DFT results

According to PBEsol, CaLiBi [I4/mmm, no. 139] (on the lattice of CaMgBi) has a density of states N(E) averaged over approximately E_F ± 0.2 eV of 0.319 states/eV per atom.
According to PBEsol, CsH2As [C2, no. 5] has a polycrystalline transverse sound velocity of 1.460 km s⁻¹ and a Debye temperature from elastic constants of 171.4 K.
At the PBEsol level, Ga2Al2B2Sb3P3 [C2] shows a G_VRH of 46.70 GPa, an E_VRH of 117.6 GPa, a maximum phonon frequency at Γ (simulation cell) of 585.5 cm-1, an alloy formation enthalpy from the Imm2 parent compounds GaAlBP3 and GaAlBSb3 of 42.05 meV per atom, a Poisson's ratio (Voigt–Reuss–Hill average) of 0.259 and a Vickers hardness H_V from an empirical formula of 7.052 GPa.
At the PBEsol level, CuSn4 [Ccce] (+2% uniaxial strain along [010]) shows a density of states N(E) averaged over approximately E_F ± 0.2 eV of 0.438 states/eV per atom and a longitudinal stress in uniaxial tension (+) or compression (−) of 2.005 GPa.